DFT results

Rb2Au3Sn2 (P21/c); DFT-r2SCAN; V$_{zz}$ at the Rb nucleus: 2.48 ×10²¹ V/m²; η of the EFG at Rb: 0.76; magnitude of e²qQ/h at the Rb site: 8.01 MHz; highest pure quadrupole resonance frequency of rubidium: 4.37 MHz; V$_{zz}$ at the Sn nucleus: -13.9 ×10²¹ V/m²; η of the EFG at Sn: 0.80